Computed values

When GaAl5P6 (space group Cm) is calculated with PBEsol, the average volume per atom is 20.4 Å3/atom.